BaZnOTe (P63mc) | HSEsol | formation energy -1.79 eV per atom
Na2NiRh3Si4 (Pmm2, #25) | r2SCAN+rVV10 | formation energy -0.47 eV per atom
La13Nd6O28 (R3m, #160) | DFT-r2SCAN | formation energy -3.60 eV per atom
Sr7Pb2Ta2N6 (C2) | r2SCANh | formation energy -1.12 eV per atom
Zn2Be2Se3S (C2) | DFT-r2SCAN | formation energy -0.93 eV per atom
Sc3SiSe2 (C2/c) | r2SCAN+rVV10 | formation energy -1.57 eV per atom
Ta36TlSi17C18 (P-6m2, #187) | DFT-r2SCAN | formation energy -0.54 eV per atom
AlOsNF6 (C2/m, #12) | r2SCAN+rVV10 | formation energy -2.33 eV per atom
Pt2Tl3Sn (Pn-3m, #224) | DFT-r2SCAN | formation energy -0.20 eV per atom
Sc2VO5 (Cmc21, #36) | r2SCAN+rVV10 | formation energy -3.39 eV per atom
VGa2Al (I-4m2, #119) | r2SCAN+rVV10 | formation energy -0.28 eV per atom
Mg3V2O8 (Cmce, #64) | DFT-PBEsol | formation energy -2.65 eV per atom
Ta5W17GeSb (I4/mmm, #139) | DFT-r2SCAN | formation energy -0.05 eV per atom
Rh3PdIn4 (I4/mmm, #139) | DFT-r2SCAN | formation energy -0.52 eV per atom
Er4Rh3Pt9 (Pm-3m, #221) | DFT-r2SCAN | formation energy -1.02 eV per atom
Ti2Re (P-3m1, #164) | DFT-r2SCAN | formation energy -0.34 eV per atom